| formula | system | method | remark | shortest Cl–H distance between the molecule and the surface (Cl in the molecule, H in the surface) [Å] | shortest Mo–O distance between the molecule and the surface (Mo in the molecule, O in the surface) [Å] | height of the precursor's Mo relative to the undisturbed layer's topmost non-H atom [Å] | net Bader charge of the adsorbed molecule [e] |
|---|---|---|---|---|---|---|---|
| amorphous HfO<sub>2</sub> with 6.7 OH/nm² | MoCl5 adsorbed on a full inhibitor layer of butanethiol (bound by BuSH + OH* → C4H9S* + H2O; 3.3 per nm²), less one molecule per cell,, 1.19 nm² surface unit cell | r²SCAN+rVV10 | one patch of a glass that a learned potential made | 2.25 | 2.08 | -0.1 | -0.19 |